Simulation summary

non-crystalline SiO2 with Si-CH3 groups at 4.1 per nm², one impact of a neutral 25 eV Ar atom, incident along the normal, aimed at a point 0.1 Å from the highest Si atom, on a line that passes 1.28 Å from H 1.7 Å above the top and 1.40 Å from C 0.8 Å above the top, slab at 0 K; RPBE on r²SCAN geometries (remark: not checked against measurements; one trajectory, not a mean; a learned potential made the glass; too near zero to tell its sign); energy of the relaxed post-impact slab and all outgoing species at rest, relative to the initial slab plus the isolated projectile -0.11 eV